DFT results

1. (211)-oriented ZnCd2Te3 surface (space group P4_2/mmc): r²SCAN+rVV10 surface energy γ 0.21 J m⁻²
2. GeClF (space group Pnma), (201) surface: r²SCAN+D4 surface energy γ 0.21 J m⁻²
3. (11-23)-oriented MoWO6 surface (space group R3): r²SCAN+U surface energy γ 0.67 J m⁻²
4. (111)-oriented Cd4AsP3 surface (space group P2_1): r²SCAN+rVV10 surface energy γ 0.72 J m⁻²
5. (01-13)-oriented Ga3NaN3H surface (space group P3m1): r2SCAN (remark: may be polar) surface energy γ 1.63 J m⁻²
6. (10-17)-oriented AlPt2Sr surface (space group R-3m): PBEsol surface energy γ 1.07 J m⁻²
7. (310)-oriented NaSbSeS surface (space group Cc): r²SCAN+rVV10 surface energy γ 0.29 J m⁻²
8. (110)-oriented InMoTi2Sc2 surface (space group P4/mmm): PBEsol surface energy γ 1.56 J m⁻²